DFT results

HSE06 on r2SCAN geometries run on amorphous InGaZnO4 of low density (5.53 g/cm³), Zn atom (bonded to 4 O and 1 H; to 4 O without the defect; 1.79 Å from the defect) at an O vacancy holding one H (charge +1; as H on metal; the missing O was bonded to 1 Ga and 2 Zn; nearest metals Ga at 1.7 Å, Zn at 1.8 Å, Zn at 2.4 Å, Zn at 3.3 Å and Zn at 3.4 Å) (remark: such values missed their lab check; a learned potential made the glass) finished: ⁶⁷Zn quadrupolar coupling constant C_Q = -11.2 MHz